Simulation summary

Crystal & Space group & Theory & Remark & Energy of mixing from Zr3AlC and Hf3AlC in the Cmcm structure [meV/atom] \\
\hline
AlZr$_2$HfC & Cmc2$_1$ & r2SCAN+SOC & doubtful: it includes the strain energy of another functional's geometry & 0.956 \\
Hf5ZrAl2C2 & Amm2 & HSE12s & doubtful: it includes the strain energy of another functional's geometry & -0.214 \\